First-principles data

DFT (PBEsol) predicts that Li₂PbGeSe₄ in I4̄2m, tetragonal has a bulk modulus of 40 GPa.